PBEsol+D3(BJ) run on trigonal Zn₇MgS₆Se₂ (P3m1), +3% isotropic strain within the (0001) plane finished: computed E_g = 1.47 eV
r2SCAN+rVV10 run on Re4S3Se5 (Cm) finished: computed E_g = 0.00 eV
r2SCAN meta-GGA run on orthorhombic Hf₂Ba₂SiCl₅ (Immm) finished: computed E_g = 0.00 eV
WC run on marcasite-type RuTe2 (Pnnm) finished: computed E_g = 0.24 eV [experimental value: RuTe2 (phase not stated): band gap 0.25 eV]